{"formula": "Mn4V5Ti", "sg": "#123", "xc": "DFT (r2SCAN)", "real permittivity ε′ at 633 nm": 5.7, "imaginary permittivity ε″ at 633 nm": 19}